{"formula": "freestanding Hf0.5Zr0.5O2 membrane with (111) faces and 6 cation layers, derived from the polar oIII polymorph (Pca2_1)", "case": "polar axis c, Hf and Zr in alternate planes, with 1 × (OH⁻ added on the positive face and H⁺ added on the negative face), doped with 1 Ge for Hf per 45 Å² cell, dopants in the outermost cation layer at the polarization's negative face", "xc": "PBEsol on r2SCAN+rVV10 geometries", "remark": "not checked against measurements; includes a lasting rearrangement of the host", "Ge dissolution energy from rutile-phase GeO2, with monoclinic HfO2 as by-product [eV per Ge]": 0.445}
{"formula": "substrate-free SnO2 film (tetragonal rutile, P42/mnm) with (110) orientation and 6 layers of cations", "case": "2×1 cell, bare, doped with 1 Ge for Sn per 43 Å² cell, dopants in the second cation layer", "xc": "PBEsol on r2SCAN+rVV10 geometries", "remark": "not checked against measurements", "solution energy (taking up rutile GeO2 and giving off rutile SnO2) [eV per Ge]": 0.393, "vacuum-level offset of the doped film minus that of the undoped film (dopant-side face relative to the opposite face) [eV]": 0.07}